Calculated properties

Crystal & Space group & Case & Theory & Remark & Interaction energy of the pair (negative for attraction) [eV] \\
\hline
monoclinic Mg4Al7Ge (magnesium aluminum germanide) & C2, no. 5 & middle pair & PBEsol & doubtful & 0.050 \\
Fe9ReGe8 & P-62m & far pair & MACE-MPA-0 (machine-learned potential) & - & 0.029 \\
monoclinic Mg7BiTe8 (magnesium bismuth telluride) & Cm, no. 8 & two dopants in close proximity & PBEsol & doubtful: the cell's symmetry or starting geometry may have kept it from a lower structure & -1.362 \\
Hf9BiSi5 & C2/m & far pair & OFR2 & doubtful: it includes the strain energy of another functional's geometry & -0.121 \\
monoclinic Cd2Al10Ag3Au9Sr6 & P2, no. 3 & two dopants in close proximity & BEEF-vdW & doubtful: it includes the strain energy of another functional's geometry & 0.018 \\
Zn4In4PO9 & R3m & middle pair & PBEsol & doubtful: the reference from which the result counts may be unsound & 2.131 \\
monoclinic Ru2Mo5MnC4N4 & Cm, no. 8 & middle pair & SCAN+rVV10 & doubtful: it includes the strain energy of another functional's geometry & -0.702 \\
Ta8Nb2C7S & Cc & far pair & r2SCAN+SOC & doubtful: it includes the strain energy of another functional's geometry & -0.388 \\
La3Pd3Ag3Al5Ga & Cm & close pair & HISS & doubtful: it includes the strain energy of another functional's geometry & 0.026 \\
Ti2V13W12 & Cm & far pair & PET-OMat-S (machine-learned potential) & - & -0.114 \\
monoclinic Mo15Si2Sb10 & Cm, no. 8 & middle pair & HSE06 & doubtful: it includes the strain energy of another functional's geometry & -0.120 \\
orthorhombic ordered Mg1.75Cd0.25GeO4 & Cmm2, no. 35 & two dopants in close proximity & OFR2 & doubtful: it includes the strain energy of another functional's geometry & -0.081 \\
triclinic ZnHg2Cd3SbSe5 & P1, no. 1 & middle pair & PBEsol & doubtful & -0.318 \\
monoclinic Cd3Cs3SCl5Br3 & Cm, no. 8 & widely separated impurity pair & PBEsol & - & -0.846 \\
orthorhombic Ir-Pt-Al compound Ir14PtAl3 & Cmmm, no. 65 & middle pair & r2SCAN+SOC & doubtful: it includes the strain energy of another functional's geometry & -0.015 \\
Mg7PdC4 & Amm2 & middle pair & LDA & doubtful: it includes the strain energy of another functional's geometry & -0.640 \\
triclinic Bi2CN17 & P1, no. 1 & widely separated impurity pair & HSE06+D3(BJ) & doubtful: it includes the strain energy of another functional's geometry & -0.012 \\
triclinic V6Ni6O19Cl2 & P1, no. 1 & two dopants in close proximity & r2SCAN & doubtful: the cells may differ in a second way, such as a distortion that only some of them made, so their differences needn't come from the stated change & -0.934 \\
monoclinic V7PbAl4C4 (vanadium lead aluminum carbide) & Cm, no. 8 & widely separated impurity pair & r2SCAN & doubtful: it includes the strain energy of another functional's geometry & -0.671 \\
triclinic Cd4P7Te & P1, no. 1 & widely separated impurity pair & rev-vdW-DF2 & doubtful: it includes the strain energy of another functional's geometry & -0.506 \\
orthorhombic Al2Ga6P2SiSb5 & Amm2, no. 38 & widely separated impurity pair & PBEsol & - & 0.075 \\
orthorhombic Hf-In-Ga compound Hf9In2Ga25 & Imm2, no. 44 & middle pair & HSE06 & doubtful: it includes the strain energy of another functional's geometry & -0.055 \\
triclinic Be2Cd5GaSe8 (beryllium cadmium gallium selenide) & P1, no. 1 & two dopants in close proximity & HSE06 & doubtful: it includes the strain energy of another functional's geometry & -0.927 \\
trigonal Zn2Cd6S2AsSe5 & P3m1, no. 156 & widely separated impurity pair & r2SCAN & doubtful & 0.043 \\
orthorhombic W-Ni-Pt compound W2Ni5Pt & Fmmm, no. 69 & two dopants in close proximity & PET-OMat-S (machine-learned potential) & - & 0.257 \\
triclinic TaZr5Hf2ON7 & P1, no. 1 & two dopants in close proximity & PBEsol & doubtful: the reference from which the result counts may be unsound & 0.260 \\
orthorhombic Nb24Te7Br & Cmmm, no. 65 & widely separated impurity pair & r2SCAN & doubtful & 0.091 \\
trigonal Zr-Mo-Pd-Rh compound Zr9Mo3PdRh5 & P-31m, no. 162 & middle pair & HSE03 & doubtful: it includes the strain energy of another functional's geometry & -0.246 \\
monoclinic Ti3Ba3PO8 & Cm, no. 8 & two dopants in close proximity & CHGNet 0.3.0 (machine-learned potential) & - & -3.338 \\
triclinic Ca3Na6Ge3Se2Br16 & P1, no. 1 & middle pair & PBEsol & - & -1.366 \\
tetragonal Zr-Ta-Hg compound Zr7TaHg8 & I4/mmm, no. 139 & middle pair & PET-OMat-S (machine-learned potential) & - & -0.045 \\
monoclinic Sn2Cu4Be2PS7 & Cm, no. 8 & widely separated impurity pair & PET-MAD-S 1.6 (machine-learned potential) & - & 0.030 \\